| compound | case | functional | remark | shift caused by doping in the lowest of the levels split from the top of the valence band [eV] | share of the valence-band-edge spectral weight in the lowest split level [%] | doping-induced shift of the second-lowest sublevel of the split valence band edge [eV] | SW of the 2nd-lowest VBM sublevel [%] |
|---|---|---|---|---|---|---|---|
| anatase TiO2 (I41/amd) doped with F on 3.12% of the O sites (1.8×10²¹ cm⁻³) | neutral dopants arranged periodically, fixed undoped r2SCAN cell, without spin-orbit interaction | TASK on r2SCAN geometries | not checked against measurements | -0.137 | 22 | -0.067 | 67 |